Calculated properties

At the hybrid DFT (HSE06) level, C23H32N4 (P1) shows a calculated band gap of 3.24 eV.
According to r2SCAN+rVV10, C22H16Cd3N30S6 (P-1) has a calculated band gap of 3.68 eV.
At the DFT (r2SCAN) level, Sr2Pd6GaP (R-3m) shows a calculated band gap of 0.00 eV.
According to hybrid DFT (HSE06), ZrTiSi2Se2 (P4mm) has a calculated band gap of 0.00 eV.
According to DFT (r2SCAN), Ba4Ga3Ge (Pmm2) has a calculated band gap of 0.00 eV.
At the hybrid DFT (HSE06) level, C4SBr4 (Pc) shows a calculated band gap of 3.87 eV.
According to hybrid DFT (HSE06), Cs2ScPu3O12 (R-3m) has a calculated band gap of 2.48 eV.
According to DFT (r2SCAN), YSiB (P-6m2) has a calculated band gap of 0.00 eV.
According to hybrid DFT (HSE06), CoSb2O3Cl2 (P-1) has a calculated band gap of 3.80 eV.
According to DFT (r2SCAN), La3Ge2Cl (Immm) has a calculated band gap of 0.00 eV.
According to GW (G₀W₀@HSE06), vanadium dioxide(R) has a calculated band gap of 1.57 eV. Experiment gives VO2 (phase not stated) a band gap of 0.6 eV (insulating phase).
At the hybrid DFT (HSE06) level, RbBaPS4 (Pnma) shows a calculated band gap of 3.26 eV.